Calculated properties

* AlN (wurtzite), Zn content 8.33% and Hf content 8.33% of cation sites, +2% biaxially strained (0001) film, disorder represented by a single Al40Zn4Hf4N48 SQS, concerted polarization flip through the flat-layered hexagonal structure: r²SCAN+rVV10 V‡ per cation site 19.87 Å³, c/a ratio in the transition-state geometry 1.369, calculated band-gap energy (at the transition state) 2.57 eV
* Nb cluster with 2 atoms on Cu(100), most stable cluster geometry obtained, surface reaction not included: PBEsol (remark: the same calculation in r2SCAN+rVV10 missed its lab check) Eb/n relative to isolated adatoms (positive = attractive) 1.37 eV, dissociation energy for loss of one atom as an isolated adatom 2.73 eV, energy per metal atom referenced to the bulk phase of the metal 1.94 eV
* a-InGaZnO4 cooled at a rate of 270 × 10¹² K/s, Ga atom (bonded to 5 O; 3.44 Å from the defect) at an O vacancy with one H 2.3 Å away (charge -1; as H on metal; the missing O was bonded to 2 In and 2 Zn; the metals nearest to the vacant site are Zn at 1.6 Å, In at 1.8 Å, Zn at 1.9 Å, In at 2.3 Å and Ga at 3.4 Å): HSE06 on r²SCAN geometries (remark: such values missed their lab check; a learned potential made the glass; it may ionize in a larger cell; metals trap two of the electrons, and in HSE06 such forms are almost never as stable as charge +1) C_Q(⁷¹Ga) 23.9 MHz
* bare a-Al2O3, ligand transfer O* + NbF5 → O-NbF4* + F*, which hands F to a top Al atom (originally bonded to 3 O), surface area of 1.11 nm² per cell: HSE06-D3(BJ)//r²SCAN+rVV10 (remark: not checked against measurements; one patch of a glass that a learned potential made; the ligand ends on another atom) ΔE (separated reactants → product, best site) -3.62 eV
* rock salt AlN with Sr on 12.5% of the cation sites and Ti on 12.5% of the cation sites, stress-free, one quasi-random Al36Sr6Ti6N48 cell: HSE06 on r²SCAN+rVV10 geometries (remark: the same calculation in r2SCAN+rVV10 missed its lab check) energy referenced to the wurtzite polymorph 364.8 meV per formula unit
* cubic ordered Ga0.25Al0.75P (P-43m, cubic), Ar_{i} center, ordered alloy, chemical potentials referenced to the elemental phases: HSE06 (remark: a lower state may be missing; not checked against measurements) ΔHf (EF = E_VBM + Eg/2) 5.58 eV, most stable charge state with the Fermi level at midgap 0.00 e, defect formation energy at the valence band maximum (q = +2) 4.08 eV, defect formation energy at the valence band maximum (q = 0) 5.58 eV
* fluorinated (-111) face of monoclinic-phase HfO2 carrying 18.3 fluorine atoms per square nanometer, surface F atom (bonded to Hf; 0.5 Å below the adsorbate-free surface's top heavy atom) beside intact adsorbed XeF2, coverage 0.76 × 10¹⁴ cm⁻²: PBEsol ΔSCF on r²SCAN+rVV10 geometries (remark: its lab check passed, but had no case like this; the surface is metastable, as it has a lower form; a bond of the surface opens) EB(F 1s) (adsorbate-free surface E_vac = 0, calibrated to one experimental line) 691.05 eV
* near-interface H interstitial in the o-HfO2(100)/a-Al2O3 stack, 0.2 Å into the amorphous Al2O3 from interface 1, bonded to 1 O at charge +1, bonded to 2 Al at charge -1, Fermi level at the VBM of orthorhombic HfO2, against H2 molecules: HISS (remark: one site in one model; the H stays a proton, with its electrons on the stack's own atoms; not checked against measurements) defect formation energy in charge state 0 2.42 eV
* ruthenium (0001) bearing a complete H adlayer in the fcc positions, C atom (bonded to 2 F, and to 2 Ru of the surface) of intact adsorbed CF2, coverage 0.99 × 10¹⁴ cm⁻²: PBEsol ΔSCF on r²SCAN+rVV10 geometries (remark: its lab check passed, but had no case like this; at best metastable, as a reacted form is lower; a bond of the surface opens) EB(C 1s) (EF = 0, calibrated to one experimental line) 287.25 eV
* regular Si-O bond near the interface of SiO2 on the polar faces of Al0.25Ga0.75N, 1.4 Å into the amorphous SiO2 from interface 2, the N face, (000-1), of Al0.25Ga0.75N against SiO2, total charge 0, reaction: Si-O + H2 → Si-H + H-O: r²SCAN (remark: one path at one site in one model; the bonds that change differ from those named; the reactants have a lower arrangement; the products have a lower arrangement; not checked against measurements) reaction energy ΔEr (EFS − EIS) 1.79 eV
* monoclinic Ga2O3, Sr_{Ga} center, 6-coordinate Ga site, mean Ga–O bond length 2.00 Å, spin-only moments 2 μB (charge +1) and 1 μB (charge 0), charge 0 in a higher-lying local minimum: HISS (remark: the same atoms are lower as another defect; the host also self-traps holes; such values missed their lab check) Franck-Condon photoionization energy for hole release from charge +1 2.66 eV
* Mo(110) with 0.5 ML O in threefold hollows, (2×1), one impact of a neutral 25 eV Ar atom, incident along the normal, on a line that passes 0.97 Å from Mo 0.1 Å below the top and 1.70 Å from Mo at the top, slab at 0 K, depths below the host's highest atom, negative above it: r²SCAN molecular dynamics (remark: one trajectory, not a mean) kinetic energy of the impinging particle at a simulation time of 1.2 fs 25.04 eV, kinetic energy of the impinging particle at a simulation time of 7.1 fs 25.00 eV, kinetic energy of the impinging particle at a simulation time of 13 fs 24.74 eV, kinetic energy of the impinging particle at a simulation time of 19 fs 23.47 eV, kinetic energy of the impinging particle at a simulation time of 25.4 fs 16.42 eV, kinetic energy of the impinging particle at a simulation time of 30.2 fs 7.10 eV
* cubic Nb (Im-3m, cubic), V_{Nb}–O_{i} pair: PBEsol + defect scattering theory residual resistivity per atomic percent in the dilute limit 7.22 μΩ cm per at.%
* tetragonal Al-Hf compound Al3Hf (I4/mmm, tetragonal), suspended (112)-oriented film, 1.41 nm in thickness,, D0₂₂ structure, 6 atomic layers, 300 K, current along [11-1]: RPBE on rescaled r²SCAN geometries (remark: not checked against measurements) ballistic electrical conductance per unit transverse length 6.56 G₀/nm, ballistic conductance per unit cross-sectional area 0.356 ×10¹⁵ S/m², ballistic conductance per unit area normalised by its bulk value 0.752, σ/σ_bulk in the constant relaxation time approximation with τ = τ_bulk 0.451
* NH2 adsorbate on Cl-modified α-cristobalite SiO2(101) (Cl: 4.9 nm⁻²), adsorbed as the whole molecule, 0.61 per square nanometre: HSE06-D3//r²SCAN+rVV10 (remark: not checked against measurements; at best metastable, as a reacted form is lower in r2SCAN+rVV10) electronic adsorption energy ΔE_ads, exothermic negative -0.26 eV
* gas-phase dissociative electron attachment e⁻ + Hf(OMe)3(OSiMe3) → Hf(OMe)2(OSiMe3) + OCH3⁻: ωB97M-V//ωB97X-D3(BJ) (remark: not checked against measurements) thermochemical threshold at 0 K 3.68 eV
* hexagonal BN, Si_{B}–Si_{B} pair, at the measured lattice, charge 0, atom: Si with 3 N at 1.74 to 1.75 Å and 1 B at 2.13 Å, part of the defect: r²SCAN Si Bader charge q (ground state) 2.17 e
* CHCCH adsorbed on the Ir(100) surface: rev-vdW-DF2 q_ads (Bader) -0.39 e, adsorption-induced work function change at a coverage of one adsorbate per 1.19 nm² -0.53 eV, highest harmonic vibrational frequency of the adsorbate 3132 cm⁻¹
* luzonite-type Ga0.75Al0.25As, Au_{Ga} center, ordered alloy: r²SCAN with HSE06 band edges ZPL for capture of a valence-band hole (initial charge state -2) 0.86 eV, relaxation energy for hole capture in charge state -2 0.15 eV, average phonon energy ⟨ħω⟩ for hole trapping at a defect of charge -2 21 meV, lower bound on the HR factor for hole capture at charge -2 7.2, classical barrier for nonradiative hole capture in charge state -2 0.83 eV, free-to-bound emission linewidth at 300 K (hole capture in charge state -2) 0.21 eV
* amorphous Si3N4 with NH2 and NH surface densities of 4.3 and 4.3 nm⁻², etch step (*N)3Si(OH) + H2O(g) → (*N)2Si(OH)2 + *NH (H2O breaking the Si-N back bond), Si site, starting coordination 1 O (1.65 Å) + 3 N (1.73, 1.78, 1.79 Å), rupture of the 1.79 Å bond, lateral cell area 1.16 nm²: r²SCAN+rVV10 (remark: not checked against measurements; its edge-sharing tetrahedra may be unusually reactive; one patch of a glass that a learned potential made; one site of one small amorphous model; the surface is metastable, as it has a lower form) product energy minus the sum of the isolated reactant energies -1.72 eV
* amorphous gallium-zinc oxide (1:2 Ga:Zn), O atom (bonded to 2 Ga and 1 Zn at 1.83 to 2.03 Å) (the higher in coupling of 2 such), pristine, quenched model 6: r²SCAN (remark: such values missed their lab check; a learned potential made the glass) ¹⁷O QCC (C_Q) 5.97 MHz, electric-field-gradient (EFG) asymmetry η 0.86
* bare w-ZnO(10-10), ordered monolayer of the thiol C12H10S (R-SH → RS* + H*, R = biphenyl-4-yl, H* on a surface anion), 2-molecule cell, 3.98 molecules/nm²: rev-vdW-DF2 (remark: this kind of calculation missed its lab check; such changes were mostly too negative) coating-induced vacuum level shift without band bending -0.53 eV
* gaseous LaCl3(thf), name: trichloro(tetrahydrofuran)lanthanum: binary-encounter-Bethe (BEB) theory on Hartree-Fock orbitals with an ωB97M-V threshold (remark: not checked against measurements) 100 eV total electron ionisation (EI) cross-section 24.0 Å², 200 eV total electron ionisation (EI) cross-section 18.9 Å², 500 eV total electron ionisation (EI) cross-section 11.1 Å², 1000 eV total electron ionisation (EI) cross-section 6.69 Å²
* InAl7N8 (Cm), Pd on In's site, an ordered alloy: r²SCAN with HSE06 band edges most positive thermodynamically stable charge state 2 e